First-principles data

formula  method  free-carrier plasma energy without interband screening [eV]  minimum unscreened plasma energy over polarizations [eV]  position of the lowest plasmon resonance [eV]  plasmonic quality factor −ε1/ε2 at 633 nm  absorptance averaged over the solar spectrum in the opaque limit [%]  daylight transmittance of a 10 nm film [%]
cubic Laves phase PuRh2  r²SCAN  3.74  3.63  10.14  0.32  34  18